Computed values

[DD-PBE0 on HSE06 geometries] diamond cubic silicon, manganese substitutional, charge -1, spin 2, about Cs symmetry, nucleus: Si with 3 Si at 2.33 Å and 1 Mn at 2.43 Å, 2.43 Å from the atom with the most spin (remark: may be spin-contaminated): Voronoi spin population of the atom = 0.038 electrons
[PBEsol on HSE06 geometries] 4H-SiC (space group P63mc), Mn on Si's site, 4H polytype, charge 0, spin 3/2, on the hexagonal site of Si, about C3v symmetry, nucleus: Mn with 4 C at 1.96 to 2.00 Å, part of the defect and with the most spin (remark: may be spin-contaminated): Voronoi spin population of the atom = 2.745 electrons
[PBEsol on HSE06 geometries] monoclinic HfO2 (space group P21/c), F on O's site next to interstitial F, charge -1, spin 1/2, on the O site with 3 Hf at a mean 2.08 Å, about C1 symmetry, nucleus: Hf with 7 O at 2.07 to 2.30 Å, 3.27 Å from the atom with the most spin: Voronoi spin population of the atom = 0.161 electrons
[DD-PBE0 on HSE06 geometries] alpha-quartz silica (space group #154), lead substitutional on silicon, charge +1, spin 1/2, about C1 symmetry, nucleus: Pb with 4 O at 1.97 to 2.21 Å, part of the defect, 2.21 Å from the atom with the most spin (remark: HSE06, which gave the structure, may spread the hole too far): Voronoi spin population of the atom = -0.005 electrons
[DD-PBE0 on HSE06 geometries] beta-silicon nitride (space group #176), silicon-site vacancy, charge -3, spin 1/2, about Cs symmetry, nucleus: Si with 4 N at 1.66 to 1.74 Å, 1.66 Å from the atom with the most spin: Voronoi spin population of the atom = 0.005 electrons
[DFT-HSE06] zinc-blende Si0.5Ge0.5, silicon-site vacancy, an ordered alloy, charge +1, spin 1/2, about C3v symmetry, nucleus: Si with 4 Ge at 2.40 to 2.41 Å, 2.41 Å from the atom with the most spin, mean of 3 alike (remark: sensitive to the k-mesh): Voronoi spin population of the atom = 0.043 electrons, s-projected spin magnetization within the atom's PAW sphere = 0.001 electrons, atomic p spin population ρp (PAW sphere) = 0.010 electrons, integrated d spin density inside the atomic PAW sphere = 0.003 electrons